Q: What does r2SCAN give for Li2GdIO6 [R-3]?
A: The hole effective mass mh* in the (001) plane is 3.9 m_0 and the mh* along c is 2.5 m_0.

Task: estimate the r2SCAN+U result for AgNiIrF6 [P-31c].
Answer: hole effective mass mh* in the (001) plane 9.5 m_0 and mh* along c 5.9 m_0

Task: estimate the r2SCAN result for Cu2MgF6 [Pnnm].
Answer: effective hole mass parallel to b 6.0 m_0 and a-axis hole effective mass 11 m_0

Q: What does r2SCAN give for LiIn(CO3)2 [R-3]?
A: The hole effective mass mh* in the (001) plane is 2.3 m_0 and the mh* along c is 23 m_0.